First-principles data

heavily S-doped 4H-SiC (P6_3mc) with 2.78% substitution on the C sublattice (1.3×10²¹ cm⁻³), periodic array of neutral dopants, hexagonal site beside 4 Si, at the undoped r2SCAN lattice, site symmetry m, no SOC / TASK on r2SCAN geometries (remark: not checked against measurements; another form is close in energy, and other methods may prefer it) / calculated mean energy of the impurity band in the gap (above the valence band edge) 2.20 eV / calculated bottom of the impurity band in the gap (above the valence band edge) 1.93 eV / calculated top of the impurity band in the gap (above the valence band edge) 2.45 eV / filling of the impurity band in the gap 100 % / share on S of the impurity band in the gap 3 % / share on S's neighbors of the impurity band in the gap 24 %
AlSb (F-43m) with Si on 1.56% of the Al sites (2.7×10²⁰ cm⁻³), periodic array of neutral dopants, at the undoped r2SCAN+rVV10 lattice, no spin-orbit coupling / r2SCAN (remark: not checked against measurements) / calculated mean energy of the impurity band in the gap (above the valence band edge) 1.39 eV / calculated bottom of the impurity band in the gap (above the valence band edge) 1.10 eV / calculated top of the impurity band in the gap (above the valence band edge) 1.48 eV / filling of the impurity band in the gap 49 % / share on Si of the impurity band in the gap 18 % / share on Si's neighbors of the impurity band in the gap 40 %
In2O3:Te (Ia-3, [Te] = 9.5×10²⁰ cm⁻³, 3.12% of In sites), charge-neutral periodic doping, site bonded to 6 oxygen atoms, cell fixed to the undoped r2SCAN lattice, dopant site symmetry 3, no spin-orbit interaction / TASK on r2SCAN geometries (remark: not checked against measurements; another form is close in energy, and other methods may prefer it) / calculated mean energy of the impurity band in the gap (above the valence band edge) 1.14 eV / calculated bottom of the impurity band in the gap (above the valence band edge) 0.99 eV / calculated top of the impurity band in the gap (above the valence band edge) 1.18 eV / filling of the impurity band in the gap 100 % / share on Te of the impurity band in the gap 24 % / share on Te's neighbors of the impurity band in the gap 60 %
cadmium-doped AlP (F-43m) with a dopant concentration of 7.6×10²⁰ atoms/cm³ (3.12% of the aluminum replaced), periodic charge-neutral doping, pristine r2SCAN lattice constants, SOC not included / LAK on r2SCAN geometries (remark: not checked against measurements; its carriers are neither clearly free nor bound; the valence band edge is ill-defined) / calculated mean energy of the impurity band in the gap (above the valence band edge) 0.07 eV / calculated bottom of the impurity band in the gap (above the valence band edge) -0.03 eV / calculated top of the impurity band in the gap (above the valence band edge) 0.18 eV / filling of the impurity band in the gap 67 % / share on Cd of the impurity band in the gap 9 % / share on Cd's neighbors of the impurity band in the gap 34 %